According to DFT-r2SCAN, Sm3AlS6 (space group Cmc21) has a K0 of 68 GPa.
At the r2SCAN+rVV10 level, the (112) surface of Mg2RhCuSb2 (space group I-42d) shows a γ_surf of 1.21 J/m^2.